crystal	symmetry	functional	result
dipotassium molybdate	C2/m	an optimally tuned hybrid (PBE-based, with a spin-orbit correction)	calculated excess of the least direct gap over the band gap, by the optimally tuned hybrid 0.15 eV
lithium titanium silicate	P4/nmm	an optimally tuned hybrid (PBE-based)	calculated excess of the least direct gap over the band gap, by the optimally tuned hybrid 0.36 eV; tuned share of exact exchange at short range 26.5 %; spread of the Wannier function that it's tuned on 1.15 Å²
Rb₂LiAlF₆	Fm-3m	an optimally tuned hybrid (PBE-based, with a spin-orbit correction)	calculated excess of the least direct gap over the band gap, by the optimally tuned hybrid 0.00 eV
low-temperature magnesium nickel hydride	-	an optimally tuned hybrid (PBE-based)	calculated excess of the least direct gap over the band gap, by the optimally tuned hybrid 0.09 eV; tuned share of exact exchange at short range 12.6 %; spread of the Wannier function that it's tuned on 2.66 Å²
KB₂F₇	Pca2₁	an optimally tuned hybrid (PBE-based)	calculated excess of the least direct gap over the band gap, by the optimally tuned hybrid 0.00 eV; tuned share of exact exchange at short range 50.3 %; spread of the Wannier function that it's tuned on 1.46 Å²
Ba2HfSnO6	Fm-3m	an optimally tuned hybrid (PBE-based, with a spin-orbit correction)	calculated excess of the least direct gap over the band gap, by the optimally tuned hybrid 0.00 eV
Ba₄O(IO₆)(OH)	Amm2	an optimally tuned hybrid (PBE-based, with a spin-orbit correction)	calculated excess of the least direct gap over the band gap, by the optimally tuned hybrid 0.18 eV
TiTcS2Br2	Imm2	an optimally tuned hybrid (PBE-based, with a spin-orbit correction)	calculated excess of the least direct gap over the band gap, by the optimally tuned hybrid 0.05 eV
CsHg₂Cl₅	C2/m	an optimally tuned hybrid (PBE-based, with a spin-orbit correction)	calculated excess of the least direct gap over the band gap, by the optimally tuned hybrid 0.26 eV
Na3B3O4(OH)4	Cc	an optimally tuned hybrid (PBE-based)	calculated excess of the least direct gap over the band gap, by the optimally tuned hybrid 0.04 eV; tuned share of exact exchange at short range 36.1 %; spread of the Wannier function that it's tuned on 0.98 Å²
vacancy-ordered double perovskite cesium hexabromoplatinate	Fm-3m	an optimally tuned hybrid (PBE-based, with a spin-orbit correction)	calculated excess of the least direct gap over the band gap, by the optimally tuned hybrid 0.11 eV
Li2PbF6	P-31m	an optimally tuned hybrid (PBE-based, with a spin-orbit correction)	calculated excess of the least direct gap over the band gap, by the optimally tuned hybrid 0.27 eV
lithium beryllium phosphate	I-4	an optimally tuned hybrid (PBE-based)	calculated excess of the least direct gap over the band gap, by the optimally tuned hybrid 0.54 eV; tuned share of exact exchange at short range 37.5 %; spread of the Wannier function that it's tuned on 1.70 Å²
TlBa₂NbO₆	R-3	an optimally tuned hybrid (PBE-based, with a spin-orbit correction)	calculated excess of the least direct gap over the band gap, by the optimally tuned hybrid 0.30 eV
CaBe(CO₃)₂	C2	an optimally tuned hybrid (PBE-based)	calculated excess of the least direct gap over the band gap, by the optimally tuned hybrid 0.10 eV; tuned share of exact exchange at short range 39.1 %; spread of the Wannier function that it's tuned on 2.01 Å²
gallium oxychloride	Pca2₁	an optimally tuned hybrid (PBE-based, with a spin-orbit correction)	calculated excess of the least direct gap over the band gap, by the optimally tuned hybrid 0.00 eV